Calculated properties

When ordered AlAs0.5P0.5 (R-3m) is calculated with PBE+D3(BJ), the volume per atom is 16.8 Å³ per atom.